Simulation summary

crystal	space group	case	method	remark	result
Sc$_2$H$_3$P$_3$O$_9$	P6$_3$/m	neutral v$_{\mathrm{H}}$, 34-atom cell	r2SCAN	-	net spin moment of the cell 1 μB; largest spin moment on one atom 0.102 μB
InGa$_3$Se$_4$	P3m1	Zn$_{\mathrm{Ga}}$ (site 2 of 3), 1 in 12	LDA	doubtful: it includes the strain energy of another functional's geometry	substitution energy 0.55 eV
In$_2$GaP$_3$(100) surface	Imm2	8.1 Å film	PBEsol	-	calculated smallest direct gap 1.341 eV
Na$_2$CuO$_2$(010) surface	Immm	4.5 Å film	r2SCAN	-	net magnetic moment 0.20 μB per atom
Pt$_2$SSe$_2$Te	P3m1	two-dimensional (2D) nanosheet, 1 layer	PBE+D3(BJ)	-	cleavage energy 0.78 J/m²
BaCuF$_4$	Cmc2$_1$	neutral v$_{\mathrm{Ba}}$, 24-atom cell	PBEsol	doubtful	net spin moment of the cell 0.000 μB; largest spin moment on one atom 0.900 μB
CsTlAgTiF$_6$	F$\bar{4}$3m	-	SevenNet-l3i5 (machine-learned potential)	-	formation energy -2.54 eV per atom
Hf$_2$CN	P$\bar{3}$m1	Bi$_{\mathrm{Hf}}$, 1 in 18	r2SCAN	-	density of states within about 0.4 eV of the Fermi level 0.277 states/eV per atom
InBi	-	(100) film, about 12 Å thick, with As for the outermost Bi	PBEsol	doubtful	density of states within about 0.2 eV of the Fermi level 0.275 states/eV per atom
PtSeTe	P$\bar{3}$m1	-	PW91	-	density of states within about 0.2 eV of the Fermi level 0.393 states/eV per atom
Sr$_4$Al$_3$GaSi$_4$H$_4$	P3m1	-	LDA	doubtful: the gap is so narrow that the bands may be inverted	mean electron effective mass 0.25 electron masses
lanthanum lutetium oxide (LaLuO$_3$)	P3m1	(11$\bar{2}$0) facet, 5.6 Å film	PBEsol	-	ionization potential 3.95 eV
Hf$_2$CrN$_3$(10$\bar{1}$0) surface	P$\bar{3}$m1	8.2 Å film	RPBE	-	net magnetic moment 0.24 μB per atom
In4PAs2Sb	P3m1	neutral As-on-Sb antisite, 32-atom cell, from the pure elements	PBEsol	-	formation energy -0.39 eV
beta-NiMn	-	Pt$_{\mathrm{Ni}}$, 25% Pt	PBE	-	density of states within about 0.4 eV of the Fermi level 0.719 states/eV per atom; spin polarisation near the Fermi level -37.50 %; net spin moment of the cell 17.49 μB; largest spin moment on one atom 3.528 μB
VMoNi$_4$(110) surface	C2/m	7.4 Å film	r2SCAN	-	work function 4.56 eV